With r2SCAN+rVV10, we obtain for an SnS-type monolayer of PbSnS2 (Sn and S above, Pb and S below) (in a form with no polar shift, on the polar form's lattice) (remark: not checked against measurements) a ΔE vs. the polar structure of 36.00 meV per 4-atom cell.

With r2SCAN+rVV10, we obtain for a SnGeSSe monolayer of the SnS structure type whose top side carries Ge and S and whose bottom side carries Sn and Se (in a form with the cell's two metals shifted opposite ways, on the polar form's lattice) (remark: not checked against measurements) a ΔE vs. the polar structure of 147.63 meV per 4-atom cell.

With LDA, we obtain for Janus monolayer Ge₂STe of SnS type with Ge–S in the top sublayer and Ge–Te in the bottom sublayer (in a form that is relaxed from a start with the two planes slid opposite ways, and the metals close together between the chalcogens, on the polar form's lattice) (remark: not checked against measurements; the gap closes away from the polar form, so it's sensitive to the k-mesh) a ΔE vs. the polar structure of -32.23 meV per 4-atom cell.

With PBEsol, we obtain for a SnSiSeTe monolayer of the SnS structure type whose top side carries Si and Se and whose bottom side carries Sn and Te (PE phase, fixed FE cell) (remark: not checked against measurements; the gap closes away from the polar form, so it's sensitive to the k-mesh) a ΔE vs. the polar structure of 353.72 meV per 4-atom cell.

With r2SCAN, we obtain for Janus monolayer Sn₂STe of SnS type with Sn–S in the top sublayer and Sn–Te in the bottom sublayer (high-symmetry nonpolar form, relaxed lattice) (remark: not checked against measurements; the gap closes away from the polar form, so it's sensitive to the k-mesh) a ΔE vs. the polar structure of 173.75 meV per 4-atom cell.

Calculations on single-layer SnS-type PbGeS₂ with upper Ge/S and lower Pb/S atoms (PE phase, fixed FE cell) with r2SCAN (remark: not checked against measurements) yield a ΔE vs. the polar structure of 344.02 meV per 4-atom cell.

Calculations on a PbGeSSe monolayer of the SnS structure type whose top side carries Ge and Se and whose bottom side carries Pb and S (diagonal polar variant, own equilibrium lattice constants) with r2SCAN (remark: not checked against measurements) yield a ΔE vs. the polar structure of 26.29 meV per 4-atom cell.

With LDA, we obtain for monolayer GeSe in the SnS structure (at -4% biaxial strain, in a form that is relaxed from a start with the two planes slid opposite ways, and the metals close together between the chalcogens, on the polar form's lattice) (remark: not checked against measurements; the gap closes, so it's sensitive to the k-mesh) a ΔE vs. the polar structure of 52.37 meV per 4-atom cell.